Relaxed structures from a DFT study of N2H4 adsorbed on aminated monoclinic HfO2(001), with 3.8 bridging NH2 and 3.8 bridging OH per nm²

They can include metastable forms and reference structures, such as a clean host or a free molecule. Learned potentials proposed many of the starting structures, and made any amorphous part.

A slab (H28Hf32N10O64), relaxed in r2SCAN+rVV10 with the first 40 atoms held:
134
Lattice="10.179 0 0 0 10.3684 0 0 0 29" pbc="T T F"
H 4.284 1.05 5.001
H 9.373 1.047 5
H 4.287 6.232 5
H 9.374 6.232 5.001
H 3.098 2.048 5.49
H 8.188 2.046 5.488
H 3.101 7.231 5.486
H 8.187 7.23 5.488
N 3.767 1.36 5.815
N 8.857 1.359 5.814
N 3.769 6.543 5.813
N 8.856 6.543 5.814
O 4.429 3.962 6.258
O 9.518 3.962 6.258
O 4.428 9.146 6.258
O 9.518 9.146 6.258
H 0.518 0.019 6.366
H 5.608 0.019 6.365
H 0.519 5.203 6.365
H 5.607 5.203 6.369
O 1.145 0.739 6.639
O 6.234 0.739 6.64
O 1.146 5.925 6.638
O 6.234 5.923 6.642
Hf 2.993 4.974 7.156
Hf 8.082 4.974 7.157
Hf 2.992 10.159 7.157
Hf 8.082 10.158 7.157
Hf 5.071 2.413 7.383
Hf 10.161 2.412 7.382
Hf 5.071 7.597 7.383
Hf 10.16 7.596 7.383
O 1.775 3.385 7.637
O 6.864 3.384 7.637
O 1.775 8.568 7.637
O 6.864 8.569 7.637
O 3.574 1.24 8.471
O 8.664 1.239 8.471
O 3.574 6.424 8.47
O 8.663 6.423 8.471
O 4.039 3.897 8.772
O 9.128 3.897 8.772
O 4.042 9.082 8.773
O 9.126 9.081 8.778
O 0.78 1.692 9.329
O 5.873 1.689 9.329
O 0.781 6.876 9.329
O 5.87 6.876 9.328
Hf 2.465 2.774 9.655
Hf 7.555 2.775 9.656
Hf 2.465 7.961 9.654
Hf 7.549 7.963 9.661
Hf 4.707 0.219 10.114
Hf 9.786 0.223 10.111
Hf 4.696 5.406 10.106
Hf 9.785 5.409 10.109
O 1.319 4.302 10.362
O 6.408 4.297 10.365
O 1.323 9.49 10.358
O 6.416 9.486 10.38
O 3.132 1.332 11.047
O 3.127 6.516 11.043
O 8.215 6.521 11.046
O 8.214 1.333 11.057
O 3.62 3.839 11.325
O 8.712 3.835 11.325
O 3.628 9.021 11.325
O 8.716 9.031 11.344
O 0.339 0.863 12.013
O 5.433 0.867 12.026
O 0.33 6.047 12.017
O 5.431 6.053 12.005
Hf 2.049 4.948 12.26
Hf 7.148 4.949 12.261
Hf 2.055 10.129 12.26
Hf 7.161 10.14 12.296
Hf 4.279 2.398 12.715
Hf 9.37 2.393 12.722
Hf 4.294 7.583 12.71
Hf 9.375 7.595 12.726
O 0.892 3.456 13.023
O 5.967 3.477 13.035
O 0.914 8.622 13.003
O 5.996 8.643 13.026
O 2.694 1.272 13.61
O 7.801 1.288 13.642
O 2.719 6.454 13.603
O 7.795 6.463 13.607
O 3.18 3.938 13.894
O 8.27 3.942 13.884
O 3.196 9.119 13.889
O 8.294 9.14 13.945
O 4.929 1.831 14.742
O 10.047 1.823 14.75
O 4.968 6.988 14.74
O 10.059 6.993 14.743
Hf 1.67 2.761 14.969
Hf 6.748 2.761 14.976
Hf 1.691 7.917 14.957
Hf 6.771 7.943 14.973
Hf 3.751 0.204 15.211
Hf 3.76 5.387 15.218
Hf 8.839 5.394 15.207
Hf 8.842 0.255 15.334
O 0.535 4.467 15.647
O 0.536 9.583 15.627
O 5.616 4.45 15.722
O 5.594 9.624 15.664
H 6.216 0.002 15.933
H 1.146 10.3 15.933
H 1.155 5.183 15.951
H 6.246 5.173 15.996
O 2.308 1.209 16.142
O 7.25 1.197 16.131
O 2.329 6.396 16.136
O 7.408 6.4 16.134
N 8.102 3.796 16.531
N 2.989 8.993 16.546
N 2.974 3.807 16.552
N 8.025 8.977 16.591
H 3.643 3.122 16.881
H 8.86 3.198 16.851
H 3.657 8.299 16.858
H 8.665 8.253 16.898
H 2.451 4.129 17.358
H 7.597 4.098 17.356
H 7.441 9.209 17.388
H 2.458 9.273 17.362
H 1.137 1.629 17.547
N 9.494 0.837 17.616
H 8.555 1.135 17.868
N 0.24 1.879 17.974
H 9.689 10.324 18.086
H 0.36 1.903 18.983

A slab (H28Hf32N10O64), relaxed in r2SCAN+rVV10 with the first 40 atoms held:
134
Lattice="10.179 0 0 0 10.3684 0 0 0 29" pbc="T T F"
H 4.284 1.05 5.001
H 9.373 1.047 5
H 4.287 6.232 5
H 9.374 6.232 5.001
H 3.098 2.048 5.49
H 8.188 2.046 5.488
H 3.101 7.231 5.486
H 8.187 7.23 5.488
N 3.767 1.36 5.815
N 8.857 1.359 5.814
N 3.769 6.543 5.813
N 8.856 6.543 5.814
O 4.429 3.962 6.258
O 9.518 3.962 6.258
O 4.428 9.146 6.258
O 9.518 9.146 6.258
H 0.518 0.019 6.366
H 5.608 0.019 6.365
H 0.519 5.203 6.365
H 5.607 5.203 6.369
O 1.145 0.739 6.639
O 6.234 0.739 6.64
O 1.146 5.925 6.638
O 6.234 5.923 6.642
Hf 2.993 4.974 7.156
Hf 8.082 4.974 7.157
Hf 2.992 10.159 7.157
Hf 8.082 10.158 7.157
Hf 5.071 2.413 7.383
Hf 10.161 2.412 7.382
Hf 5.071 7.597 7.383
Hf 10.16 7.596 7.383
O 1.775 3.385 7.637
O 6.864 3.384 7.637
O 1.775 8.568 7.637
O 6.864 8.569 7.637
O 3.574 1.24 8.471
O 8.664 1.239 8.471
O 3.574 6.424 8.47
O 8.663 6.423 8.471
O 4.039 3.897 8.771
O 9.127 3.896 8.773
O 4.041 9.082 8.773
O 9.126 9.082 8.778
O 0.78 1.692 9.329
O 5.873 1.689 9.33
O 0.781 6.876 9.328
O 5.87 6.876 9.328
Hf 2.465 2.774 9.653
Hf 7.555 2.775 9.658
Hf 2.464 7.961 9.654
Hf 7.55 7.964 9.66
Hf 4.707 0.219 10.114
Hf 9.786 0.224 10.111
Hf 4.697 5.406 10.105
Hf 9.784 5.408 10.109
O 1.319 4.301 10.361
O 6.409 4.299 10.364
O 1.324 9.492 10.357
O 6.416 9.485 10.38
O 3.132 1.331 11.047
O 3.128 6.516 11.042
O 8.214 6.521 11.046
O 8.214 1.332 11.058
O 3.62 3.837 11.322
O 8.712 3.836 11.327
O 3.628 9.021 11.325
O 8.717 9.03 11.342
O 0.339 0.864 12.016
O 5.432 0.864 12.026
O 0.33 6.046 12.013
O 5.431 6.052 12.007
Hf 7.148 4.949 12.261
Hf 2.05 4.95 12.256
Hf 2.053 10.125 12.26
Hf 7.161 10.138 12.297
Hf 4.277 2.396 12.71
Hf 9.369 2.393 12.727
Hf 4.297 7.586 12.712
Hf 9.373 7.594 12.724
O 0.886 3.469 13.029
O 5.968 3.471 13.027
O 0.918 8.612 12.995
O 5.997 8.643 13.03
O 2.693 1.273 13.608
O 7.797 1.285 13.645
O 2.721 6.455 13.6
O 7.797 6.462 13.608
O 3.181 3.939 13.887
O 8.266 3.941 13.889
O 3.196 9.123 13.89
O 8.296 9.135 13.94
O 4.923 1.831 14.747
O 10.044 1.833 14.749
O 4.965 6.994 14.745
O 10.066 6.977 14.74
Hf 1.678 2.756 14.964
Hf 6.739 2.761 14.967
Hf 1.695 7.91 14.954
Hf 6.771 7.946 14.981
Hf 3.736 0.208 15.219
Hf 3.76 5.387 15.214
Hf 8.84 5.394 15.209
Hf 8.84 0.251 15.336
O 0.548 9.59 15.592
O 0.52 4.434 15.709
O 5.617 4.455 15.704
O 5.588 9.63 15.666
H 1.163 10.314 15.885
H 1.147 5.154 15.988
H 6.246 5.178 15.98
H 6.207 10.362 15.956
O 2.276 1.208 16.14
O 7.274 1.216 16.144
O 2.323 6.384 16.133
O 7.407 6.391 16.13
N 2.99 3.8 16.543
N 8.077 3.803 16.534
N 2.982 8.987 16.545
N 8.025 8.972 16.575
H 8.78 3.136 16.825
H 3.659 3.109 16.86
H 3.66 8.302 16.859
H 8.683 8.261 16.876
H 2.485 4.12 17.361
H 7.578 4.098 17.366
H 2.46 9.272 17.364
H 7.526 9.265 17.408
H 0.258 1.503 17.501
N 9.698 0.802 17.553
H 10.156 10.309 17.834
H 7.901 1.456 18.013
N 8.7 1.108 18.546
H 9.039 1.837 19.162

A slab (H28Hf32N10O64), relaxed in r2SCAN+rVV10 with the first 40 atoms held:
134
Lattice="10.179 0 0 0 10.3684 0 0 0 29" pbc="T T F"
H 4.284 1.05 5.001
H 9.373 1.047 5
H 4.287 6.232 5
H 9.374 6.232 5.001
H 3.098 2.048 5.49
H 8.188 2.046 5.488
H 3.101 7.231 5.486
H 8.187 7.23 5.488
N 3.767 1.36 5.815
N 8.857 1.359 5.814
N 3.769 6.543 5.813
N 8.856 6.543 5.814
O 4.429 3.962 6.258
O 9.518 3.962 6.258
O 4.428 9.146 6.258
O 9.518 9.146 6.258
H 0.518 0.019 6.366
H 5.608 0.019 6.365
H 0.519 5.203 6.365
H 5.607 5.203 6.369
O 1.145 0.739 6.639
O 6.234 0.739 6.64
O 1.146 5.925 6.638
O 6.234 5.923 6.642
Hf 2.993 4.974 7.156
Hf 8.082 4.974 7.157
Hf 2.992 10.159 7.157
Hf 8.082 10.158 7.157
Hf 5.071 2.413 7.383
Hf 10.161 2.412 7.382
Hf 5.071 7.597 7.383
Hf 10.16 7.596 7.383
O 1.775 3.385 7.637
O 6.864 3.384 7.637
O 1.775 8.568 7.637
O 6.864 8.569 7.637
O 3.574 1.24 8.471
O 8.664 1.239 8.471
O 3.574 6.424 8.47
O 8.663 6.423 8.471
O 4.038 3.897 8.774
O 9.128 3.897 8.773
O 4.039 9.082 8.774
O 9.127 9.081 8.775
O 0.782 1.691 9.328
O 5.873 1.689 9.327
O 0.781 6.875 9.329
O 5.871 6.873 9.328
Hf 2.464 2.776 9.658
Hf 7.554 2.776 9.656
Hf 2.464 7.96 9.656
Hf 7.552 7.961 9.658
Hf 4.699 0.223 10.111
Hf 9.788 0.222 10.11
Hf 4.697 5.407 10.11
Hf 9.787 5.407 10.11
O 1.321 4.301 10.368
O 6.407 4.296 10.37
O 1.322 9.485 10.366
O 6.41 9.484 10.372
O 3.128 1.333 11.048
O 8.216 1.333 11.049
O 3.126 6.516 11.047
O 8.218 6.518 11.045
O 3.624 3.84 11.334
O 8.713 3.838 11.327
O 3.626 9.023 11.33
O 8.714 9.025 11.334
O 0.339 0.864 12.013
O 5.431 0.873 12.017
O 0.336 6.049 12.019
O 5.431 6.056 12.01
Hf 2.054 4.947 12.27
Hf 7.147 4.949 12.265
Hf 2.058 10.135 12.266
Hf 7.147 10.136 12.274
Hf 4.287 2.403 12.726
Hf 9.373 2.397 12.718
Hf 4.288 7.584 12.718
Hf 9.379 7.59 12.722
O 0.897 3.453 13.023
O 5.976 3.478 13.045
O 0.901 8.646 13.026
O 5.984 8.65 13.031
O 2.707 1.277 13.615
O 7.798 1.28 13.619
O 2.711 6.459 13.611
O 7.797 6.465 13.607
O 3.183 3.938 13.905
O 8.277 3.941 13.891
O 3.192 9.123 13.899
O 8.281 9.131 13.909
O 10.048 1.811 14.747
O 4.963 6.993 14.748
O 4.959 1.821 14.755
O 10.048 7.016 14.755
Hf 1.665 2.764 14.982
Hf 6.772 2.765 14.992
Hf 1.683 7.936 14.979
Hf 6.767 7.94 14.981
Hf 3.757 0.211 15.221
Hf 8.838 0.217 15.246
Hf 3.754 5.391 15.23
Hf 8.838 5.4 15.216
O 0.538 4.482 15.628
O 5.616 4.448 15.717
O 0.528 9.625 15.682
O 5.609 9.629 15.685
H 1.153 5.194 15.949
H 6.24 5.168 16.005
H 1.155 10.348 15.952
H 6.231 10.354 15.974
O 2.312 1.215 16.141
O 7.356 1.206 16.134
O 2.322 6.409 16.138
O 7.4 6.409 16.134
N 8.106 3.813 16.543
N 2.962 3.818 16.563
N 2.989 9.004 16.554
N 8.066 8.995 16.564
H 3.627 3.133 16.903
H 8.86 3.215 16.883
H 3.656 8.31 16.869
H 8.719 8.284 16.87
H 2.435 4.144 17.365
H 7.596 4.117 17.365
H 2.471 9.298 17.374
H 7.529 9.265 17.381
H 1.078 1.711 17.634
H 8.643 1.141 17.715
H 9.873 0.059 18.059
N 0.236 2.043 18.103
N 9.477 0.967 18.269
H 0.511 2.342 19.032
